Simulation summary

Task: estimate the HSE06 result for the (001) surface of NiCuAl (space group Cmcm) (7.6 Å film).
Answer: density of states within about 0.2 eV of the Fermi level 0.303 states/eV per atom

Task: estimate the HSE06 result for AgRhTi4 (space group P4/mmm, no. 123).
Answer: density of states within about 0.2 eV of the Fermi level 0.430 states/eV per atom

Q: What does HSE12s+SOC give for the Zr2Hf(10-11) surface (space group P6/mmm, no. 191) (10.0 Å film)?
A: The density of states within about 0.2 eV of the Fermi level is 1.085 states/eV per atom.

Task: estimate the r²SCAN-L result for Mo4W2Nb (space group Fmmm, no. 69).
Answer: density of states within about 0.2 eV of the Fermi level 0.475 states/eV per atom